DFT results

1. diamond cubic Si [#227], Fe_i–H_i pair, charge +2, Cs symmetry, local vibrational mode: the only one found about its light atoms, an asymmetric Si-H-Si stretch: RPBE at r2SCAN's lattice (remark: further local modes may be missing; rough, as the stretch pulls hard on its neighbours) harmonic frequency calculated in the 64-atom host supercell with one k-point 1985 cm^-1